DFT results

compound; space group; case; theory; quadrupole coupling eQVzz/h of ¹¹⁵In [MHz]; field-gradient asymmetry η; net spin on the atom (in its Voronoi cell) [electrons]
wurtzite GaN; P6₃mc, #186; complex of substitutional B on the Ga site and substitutional In on the Ga site, charge +1, spin 1/2, about C1 symmetry, nucleus: In with 4 N at 2.09 to 2.16 Å, part of the defect, 3.83 Å from the atom with the most spin; HSE06 hybrid DFT; 89.0; 0.61; 0.000